{"compound": "orthorhombic Nb-W compound NbW3", "space_group": "#71", "method": "SevenNet-0 (machine-learned potential)", "bulk modulus [GPa]": 296}
{"compound": "tetragonal Ru-Ni-Al compound RuNi2Al3", "space_group": "#123", "method": "PET-OMAD-S (machine-learned potential)", "bulk modulus [GPa]": 170}
{"compound": "cubic Ti-Ir-Cu-Ga compound TiIrCuGa", "space_group": "#216", "method": "PBEsol", "bulk modulus [GPa]": 197}
{"compound": "trigonal Co-Ag-Ru compound Co3Ag2Ru3", "space_group": "#156", "method": "PET-OMat-S (machine-learned potential)", "remark": "not the ground state", "bulk modulus [GPa]": 176}
{"compound": "orthorhombic V-Au compound VAu", "space_group": "#51", "method": "PBEsol", "bulk modulus [GPa]": 203}
{"compound": "MoSnS2Se2", "space_group": "Pm", "method": "rev-vdW-DF2", "bulk modulus [GPa]": 34}
{"compound": "tetragonal Mn-Pt compound Mn3Pt2", "space_group": "#123", "method": "PET-OMat-S (machine-learned potential)", "remark": "not the ground state", "bulk modulus [GPa]": 152}
{"compound": "tetragonal Ta-Mo compound Ta3Mo2", "space_group": "#139", "method": "PBEsol", "bulk modulus [GPa]": 237}
{"compound": "tetragonal yttrium iron zinc carbide Y2FeZnC", "space_group": "#123", "method": "HSE12s", "bulk modulus [GPa]": 109}
{"compound": "hexagonal CSbTi2", "space_group": "#194", "method": "HSE06", "bulk modulus [GPa]": 153}
{"compound": "tetragonal Mo-Pt-Ni compound MoPt2Ni", "space_group": "#123", "method": "HSE12s", "bulk modulus [GPa]": 204}
{"compound": "monoclinic Br3Fr2I2K3", "space_group": "#12", "method": "PBEsol", "bulk modulus [GPa]": 11}